Crystal & System & Method & Remark & Result \\
\hline
Ru(C$_{6}$H$_{6}$)(chd)* → Ru(C$_{6}$H$_{6}$)* + chd* on the Ru(10$\bar{1}$1) surface & chd: 1,3-cyclohexadiene & optB88-vdW//rev-vdW-DF2 & the same calculation in rev-vdW-DF2 missed its lab check; the path may rise further; only an estimate, as no saddle converged & energy barrier for the surface reaction from the adsorbed initial state 1.28 eV; transition-state energy relative to the gas-phase reactant -0.61 eV \\
reaction RuCp2* → Ru(Cp)* + (Cp)* on Al-terminated RuAl(100) precovered with 6.2 CH3 per nm² & supercell area of 1.61 nm² & RPBE//rev-vdW-DF2 & the saddle has no imaginary mode on a rigid slab; a lower path may have been missed; DFT didn't follow the whole path; the reactant is unbound in this method, so this means little & energy barrier for the surface reaction from the adsorbed initial state 2.60 eV \\
F loss from TaF$_{5}$* to give TaF$_{4}$* and F* on the Si-terminated (10$\bar{1}$2) facet of TaSi$_{2}$ already carrying 17.7 Ta adatoms per nm² & supercell area of 1.53 nm² & optB88-vdW//rev-vdW-DF2 & the same calculation in rev-vdW-DF2 missed its lab check on clean surfaces' barriers; an adsorbed state may be short-lived; the layer has a lower arrangement that the search missed; the surface itself rearranges; a lower path, on which other bonds change too, may exist & energy barrier for the surface reaction from the adsorbed initial state 0.52 eV \\
the reaction MoH2Cp2* → MoH2(Cp)* + (Cp)* on Mo(321) precovered with 10.8 H per nm² & 1.67 nm² cell & RPBE//rev-vdW-DF2 & an adsorbate's ring lies on the surface, and has nearly left its metal; the top lies below the separated reactants or products & energy barrier for the surface reaction from the adsorbed initial state -0.01 eV \\
the reaction Si2H6* → SiH3SiH2* + H* on Ni/Si-terminated NiSi(111) precovered with 1.9 dmap per nm² & 1.54 nm² cell, dmap: 1-dimethylamino-2-propoxide & r2SCAN+rVV10//rev-vdW-DF2 & the same calculation in rev-vdW-DF2 missed its lab check on clean surfaces' barriers; an adsorbed state may be short-lived; the layer has a lower arrangement that the search missed; the surface itself rearranges & energy barrier for the surface reaction from the adsorbed initial state 0.03 eV \\
decomposition of the HF adsorbate to F and H adatoms on rhodium (100) & - & RPBE//rev-vdW-DF2 & - & energy barrier for the surface reaction from the adsorbed initial state 0.63 eV; transition-state energy relative to the gas-phase reactant 0.60 eV \\
AlI$_{3}$* → AlI$_{2}$* + I* on a NiAl(110) slab (Al/Ni-terminated) with a preadsorbed EtCp coverage of 3.0 nm⁻² & supercell area of 1.64 nm² & optB88-vdW//rev-vdW-DF2 & the same calculation in rev-vdW-DF2 missed its lab check on clean surfaces' barriers; an adsorbed state may be short-lived; it may split as it lands; the saddle has no imaginary mode on a rigid slab & energy barrier for the surface reaction from the adsorbed initial state 1.37 eV \\
surface reaction CH$_{3}$(a) → CH$_{2}$(a) + H(a) on the Si termination of NbSi$_{2}$(10$\bar{1}$2) in the presence of 11.7 preadsorbed Si atoms per nm² & supercell area of 1.53 nm² & rev-vdW-DF2 & this method missed its lab check on clean surfaces' barriers; the layer has a lower arrangement that the search missed & energy barrier for the surface reaction from the adsorbed initial state 1.78 eV; reverse barrier referenced to the products adsorbed separately 1.84 eV; coverage-induced shift of the transition-state energy from its clean-surface value, both relative to the gas phase 0.56 eV \\
reaction Al(N(CH3)2)(Me-amd)* → Al(Me-amd)* + N(CH3)2* on Al-terminated Ni2Al3(10-11) & Me-amd: N,N'-dimethylacetamidinate & r2SCAN+rVV10//rev-vdW-DF2 & the same calculation in rev-vdW-DF2 missed its lab check & energy barrier for the surface reaction from the adsorbed initial state 0.81 eV \\
CHCCHCCF$_{2}$(ads) → CCCHCCF$_{2}$(ads) + H(ads) on Al/Cu-terminated θ-CuAl$_{2}$(101) & - & r2SCAN+rVV10//rev-vdW-DF2 & the same calculation in rev-vdW-DF2 missed its lab check; the surface itself rearranges & energy barrier for the surface reaction from the adsorbed initial state 1.18 eV; transition-state energy relative to the gas-phase reactant -2.21 eV \\
the reaction Al(CH3)3Cl* → Al(CH3)2Cl* + CH3* on Al/Cu-terminated η2-CuAl(001) (axes b < c < a) & - & RPBE//rev-vdW-DF2 & further bonds break past the saddle & energy barrier for the surface reaction from the adsorbed initial state 0.39 eV \\
SiHCl$_{3}$* dissociation to SiHCl$_{2}$* + Cl* over F-precovered (13.2 nm⁻²), Si-terminated C54-TiSi$_{2}$(111) & supercell area of 1.36 nm² & r2SCAN+rVV10//rev-vdW-DF2 & the same calculation in rev-vdW-DF2 missed its lab check on clean surfaces' barriers; the surface itself rearranges; the layer rearranges into a lower form than its reference; counts from the reactant's rearranged layer; the search may have missed a lower arrangement of the layer; may include a further rebuilding of the surface; the layer is metastable; further bonds break past the saddle & energy barrier for the surface reaction from the adsorbed initial state 2.82 eV \\